DFT results

With r2SCAN+rVV10, we obtain for a Pca2_1 HfO2 (101) slab in vacuum (8 cation layers) (polar axis [001], NH3-covered surfaces (1 NH3/36 Å² each)) (remark: not checked against measurements; the bare film is only metastable; it may have no barrier to the lower form; sensitive to the arrangement of H; only metastable) a Δ(E_vac − E_VBM) relative to the bare film (bulk VBM, mean of the two faces) of -0.22 eV. With one-shot HSE06 on r2SCAN+rVV10 orbitals and geometries, we obtain for a slab model of the monoclinic ZrO2 (-111) surface (P21/c, free-standing, 5 cation layers) (4 O replaced by 2 F apiece on each surface per 44 Å² cell) (remark: not checked against measurements) a Δ(E_vac − E_VBM) relative to the bare film (bulk VBM, mean of the two faces) of 2.36 eV. Calculations on a Pca2_1 Hf0.5Zr0.5O2 (011) slab in vacuum (8 cation layers) ([001] polar axis, Hf and Zr on alternating atomic planes, coverage per 37 Å² of 1 NH2⁻ (positive face) and 1 H⁺ (negative face)) with HSE06 on r2SCAN+rVV10 geometries (remark: not checked against measurements; the bare film is only metastable; sensitive to the arrangement of H) yield a Δ(E_vac − E_VBM) relative to the bare film (bulk VBM, mean of the two faces) of 0.41 eV.